First-principles data

## cubic In₃Sn (111) surface [Pm3̄m], 13.6 Å thick film
LDA (VWN) results
remark: doubtful: it includes the strain energy of another functional's geometry
surface energy γ: 0.5 J m-2

## monoclinic Sn₂SiS₄ [Cm]
HSE06 hybrid DFT results
formation energy: -0.5 eV/atom

## monoclinic InAl₃Ga₂Se₅S [Cm]
r²SCAN+D3(BJ) results
formation energy: -0.8 eV/atom

## orthorhombic Zr₃NbC₄ [Cmmm]
DFT (PBEsol) results
density of electronic states g(E) within roughly 0.4 eV on either side of the Fermi level: 0.256 states/eV per atom

## trigonal Sc₃Au₂CuZn₃ [P31m], Sc_{Au}⁰, pure-element reservoirs, 27-atom supercell
DFT (PBEsol) results
defect formation energy: 2.8 eV

## monoclinic RbTlS [C2/m]
MS1 results
theoretical smallest direct gap: 1.895 eV

## tetragonal Pt₄Ni₃Ga (100) surface [I4/mmm], 3.8 Å thick film
HSE06 hybrid DFT results
remark: doubtful: the cells may be in different spin or electronic states, so their differences needn't come from the stated change
vacuum work function: 5.0 eV

## tetragonal Hf₂Zr₃NbN₆ [P4mm]
WC results
density of electronic states g(E) within roughly 0.4 eV on either side of the Fermi level: 0.344 states/eV per atom

## triclinic RbSb₂Se₄ (001) surface [P1̄], 9.3 Å thick film
DFT (PBEsol) results
electron affinity χ: 3.4 eV

## triclinic SrCaMg₄Al₄N₈ [P1]
v2-sregTM results
median optical transition energy E_med: 6.910 eV

## tetragonal RuAl₅ [I4/mcm], Alᵢ⁰, 24 atoms/cell
MS-B86bl results
density of electronic states g(E) within roughly 0.4 eV on either side of the Fermi level: 0.403 states/eV per atom

## LaO2 [P-1], (100) surface, 8.8 Å film
r2SCAN meta-GGA results
surface energy γ: 0.7 J m-2